Simulation summary

Compound  Space group  Case  Functional  Remark  Lowest ω_opt(Γ) (< 0 if imaginary) [cm⁻¹]
Pt1 Sb1 Zr1  Pnma  -  r2SCAN meta-GGA  doubtful: it relaxed to a cell whose proportions differ from the given one's by over 8%  44.49
Lu6 Se5  C2/m  -  PET-MAD-S 1.6 (machine-learned potential)  -  63.53
Cr1 Mo1 Nb2 Ta8  I4/mmm  -  SevenNet-0 (machine-learned potential)  -  45.86
Al4 As3 In2 Sb3  P3m1  -  DFT (PBEsol)  -  27.90
MnAu3Mg  P21/m  -  DFT (PBEsol)  -  33.18
Co1 Cu1 P1  F-43m  -  optPBE-vdW  -  203.7
Co1 Nb2 Sb1  P21/m  -  DFT (PBEsol)  -  78.41
As2 O9 S2  P21/c  at 1 GPa  r²SCAN+D3(BJ)  -  27.84
MgCo2Pb  P4/mmm  -  DFT-LDA  -  114.1
half-Heusler YNiBi  F-43m  -  PET-OMat-S+D3(BJ) (machine-learned potential)  -  154.0
Al3 Mg2 Rh1  R-3m  -  PET-MAD-S 1.6 (machine-learned potential)  -  114.6
Fe7 Ni3 Pd1 Pt3  P4mm  -  PET-OMat-S (machine-learned potential)  -  37.20
Hg1 Mg3 Se5 Zn1  R3m  -  PET-MAD-S 1.6 (machine-learned potential)  -  22.34
Cu2 Nb1  Immm  -  DFT (PBEsol)  -  126.6
Al1 Ga1 N1 Sb1  Pmc21  -  DFT (PBEsol)  -  43.90
Co1 Rh4  I4/m  -  DFT (PBEsol)  -  167.2
ordered GaSe0.5S0.5  R3m  (0001) in-plane biaxial strain of +1%  r²SCAN+D3(BJ)  -  73.59
Al1 Ru5 Ta4  P4/mmm  -  PET-OMat-S (machine-learned potential)  -  -52.55
Ga2 O2 Sn5 Zr1  Amm2  -  DFT (PBEsol)  -  -142.1
Hf2 Ni2 Si6 V1 W1  Cm  -  SevenNet-0 (machine-learned potential)  doubtful: it relaxed to a cell whose proportions differ from the given one's by over 8%  -61.87
Ag2 I4 Mg1  Cmmm  -  PET-OMAD-S+D3(BJ) (machine-learned potential)  -  25.57
Al1 Fe6 Ta1  P4/mmm  -  PET-OMat-S (machine-learned potential)  -  109.7
Cu2 Pd1 Sn4  C2/m  -  PET-OMAD-S (machine-learned potential)  -  63.31
Co5 Cu3  R-3m  -  SevenNet-0 (machine-learned potential)  -  99.01
C17 Fe5 O16 Pt1  P-1  -  PET-OMat-S+D3(BJ) (machine-learned potential)  -  16.64
Cd1 Hg2 S1 Te2  I-4m2  -  Stillinger-Weber (force field)  -  54.12
Co1 Mn1 Sn1 Zr1  F-43m  -  PET-OMat-S (machine-learned potential)  -  188.2
Au1 H3 Rb4  Fmmm  -  SevenNet-0 (machine-learned potential)  -  20.72
Cd1 Ni2 Se4 Zn1  I-42m  -  PET-OMat-S (machine-learned potential)  -  53.96
NaCuHgSiS4  I-4  -  DFT-LDA  -  36.78
As4 Hg1 Mg1 Sn2  I-4  -  WC  -  35.05
Li2 O4 Si1 Zn1  C2/m  -  rigid-ion Morse (force field)  -  91.77